## Au5Zn2Al2 in C2/m, (110) surface, 8.2 Å film
r2SCAN results
γ_surf: 0.95 J m-2

## Co4PtNi8 in C2/m, (100) surface, 7.8 Å film
r2SCAN results
γ_surf: 2.54 J m-2